## CuGe (P63/mmc), (11-20) surface, 11.3 Å film
hybrid DFT (HSE06) results
remark: doubtful: it includes the strain energy of another functional's geometry
γ_surf: 0.99 J/m^2

## Pb₂SSe (I4₁/amd), (0 0 1) facet, 9.0-Å-thick slab
DFT (LDA) results
remark: doubtful: it includes the strain energy of another functional's geometry
γ_surf: 0.38 J/m^2

## Cr₂Mn (P3̄m1), (0001) facet, 12.2-Å-thick slab
MEAM (force field) results
γ_surf: 2.05 J/m^2

## NbPdSi (Pnma), (0 1 0) facet, 7.5-Å-thick slab
DFT (r2SCAN) results
γ_surf: 2.44 J/m^2

## Pd6Cu5Ge (Cmmm), (010) surface, 6.3 Å film
r2SCAN+D3(BJ)-ATM results
remark: doubtful: it includes the strain energy of another functional's geometry
γ_surf: 1.84 J/m^2

## K2NiF4-type Ca2SiO4 (I4/mmm), (001) surface, 17.4 Å film
rigid-ion Morse (force field) results
γ_surf: 0.98 J/m^2

## CaYAuGe (F-43m), (110) surface, 5.0 Å film
r2SCAN+SOC results
γ_surf: 0.75 J/m^2

## CaHOF (Pmn21), (010) surface, 11.1 Å film
DFT-PBEsol results
γ_surf: 0.45 J/m^2

## ilmenite-type NaMnCl₃, (101̄1) facet, 21.6-Å-thick slab
r2SCAN+rVV10 results
remark: doubtful: it includes the strain energy of another functional's geometry
γ_surf: 0.39 J/m^2

## tetragonal double perovskite Sr₂ZnWO₆, (1 0 0) facet, 8.3-Å-thick slab
DFT-PBEsol results
γ_surf: 1.15 J/m^2

## Y2Pt6Si (R-3m), (0001) surface, 11.5 Å film
hybrid DFT (HSE06) results
remark: doubtful: it includes the strain energy of another functional's geometry
γ_surf: 0.97 J/m^2

## LaAu2GaSi (P4/nmm), (100) surface, 6.5 Å film
BLYP results
remark: doubtful: it includes the strain energy of another functional's geometry
γ_surf: 0.78 J/m^2